formula  method  remark  harmonic free energy of adsorption at 10 Pa (200 °C) [eV]  harmonic free energy of adsorption at 10 Pa (300 °C) [eV]  harmonic free energy of adsorption at 10 Pa (400 °C) [eV]
SiI3OC(CH3)(CHC(CH3)(O)) adsorbate on the Si-terminated (111) surface of CoSi2  rev-vdW-DF2  this method missed its lab check on binding energies; a lower, chelated state may have been missed  0.22  0.55  0.88